First-principles data

1. Mg<sub>5</sub>CaP<sub>4</sub> (P-3m1, #164), (0001) plane strained biaxially by +2.4%, remaining dimensions unchanged: PBEsol+D3 energy relative to the unstrained cell 11.98 meV/atom, mean in-plane stress, positive in tension 3.702 GPa
2. Ni<sub>2</sub>La<sub>2</sub>ON<sub>3</sub> (Fmmm, #69): r²SCAN (remark: doubtful: the cell and its end members may not have kept one structure) energy of mixing from LaNiO2 and LaNiN2 in the P4/mmm structure -28.92 meV/atom
3. Al<sub>7</sub>P<sub>2</sub>As<sub>3</sub>Sb<sub>2</sub> (R3m, #160): GGA-PBEsol (remark: doubtful) mean electronic relative permittivity 9.986, long-wavelength refractive index (mean over directions) 3.160
4. AlIn<sub>2</sub> (I4/mcm, #140): r²SCAN resistivity times mean free path, ρλ (along c) 8.869 10⁻¹⁶ Ω m²
5. RuCr (Pm-3m, #221): BEEF-vdW density of states within about 0.4 eV of the Fermi level 1.452 states/eV per atom, spin polarisation near the Fermi level 74.07 %, highest zone-centre vibration of the computed cell 248.8 cm⁻¹, largest spin moment on one atom 1.945 μB
6. In<sub>2</sub>Mg<sub>6</sub>C (P4/mmm, #123): HSE (remark: doubtful: the average over energy may be far from the value at the Fermi level itself, and can even change the other way) density of states within about 0.2 eV of the Fermi level 0.305 states/eV per atom
7. PbTe<sub>2</sub> (I4/mcm, #140), sheared by +6.75% between the [110] and [001] axes: GFN1-xTB (tight binding) (remark: without LO-TO splitting) top optical phonon 226 cm-1
8. AlInBSb<sub>3</sub> (Cm, #8): HSE calculated smallest direct gap 0.596 eV
9. AuLa<sub>2</sub>LiO<sub>2</sub>Se<sub>2</sub> (P-4m2, #115): ωB97X calculated band gap 6.91 eV
10. TiNbWAl (Cmm2): r²SCAN density of states within about 0.4 eV of the Fermi level 0.534 states/eV per atom
11. Ni2GaZn (P63/mmc): GGA-PBEsol (remark: without LO-TO splitting) top optical phonon 276 cm-1
12. AgGaSeTe (Cc): HSE lowest optical phonon at the zone centre (negative if imaginary) 32.41 cm⁻¹
13. ordered Mg<sub>0.5</sub>Cd<sub>0.5</sub>O (I-42d, #122): HSE lattice constant a 4.845 Å, lattice constant c 9.442 Å, density 5.056 g/cm³, mean distance to the nearest neighbour 2.030 Å, mean distance from Cd to its 4 nearest neighbours 2.198 Å
14. Li<sub>2</sub>BF<sub>5</sub> (I4<sub>1</sub>/amd, #141): GGA-PBEsol energy of formation -2.95 eV/atom
15. Nb<sub>2</sub>BAs (P6<sub>3</sub>/mmc, #194): HISS volume 14.5 Å³/atom
16. Ag<sub>3</sub>RbTe<sub>2</sub> (P-3m1, #164), (0001)-plane biaxial strain: +1.6%: r²SCAN strain normal to the (0001) plane -2.530 %
17. InYF<sub>6</sub> (Fm-3m, #225): HSE density 3.447 g/cm³, mean distance to the nearest neighbour 2.087 Å, lattice constant a 8.491 Å, mean distance from the In site to its 6 nearest neighbours 2.075 Å
18. half-Heusler IrTaGe: PET-OMAD-S (machine-learned potential) volume 17.7 Å³/atom
19. Au<sub>3</sub>HgTa<sub>4</sub>Zr<sub>4</sub> (I4mm, #107): MACE-MPA-0 (machine-learned potential) shear modulus (Hill average) 46.91 GPa, Young's modulus (Hill average) 126.5 GPa, elastic constant C11 206.1 GPa, elastic constant C12 82.38 GPa, elastic constant C13 117.8 GPa, elastic constant C33 211.3 GPa
20. AuNa<sub>4</sub>Cl<sub>3</sub> (Pm-3m, #221): GGA-PBEsol energy of formation -1.32 eV/atom
21. TaVMg<sub>2</sub>N<sub>4</sub> (P2/m, #10): PBEsol+SOC density of states within about 0.2 eV of the Fermi level 0.360 states/eV per atom, largest spin moment on one atom 1.183 μB, largest orbital moment on one atom, in size 0.023 μB
22. GaAu<sub>2</sub>Y<sub>2</sub> (Cmmm, #65): MACE-MPA-0 (machine-learned potential) energy of formation -0.75 eV/atom
23. NiEuGe<sub>3</sub> (I4mm, #107): PBEsol+U density of states within about 0.2 eV of the Fermi level 0.322 states/eV per atom, spin polarisation near the Fermi level 1.86 %, largest spin moment on one atom 6.704 μB
24. half-Heusler IrZrAs: r²SCAN calculated band gap 0.66 eV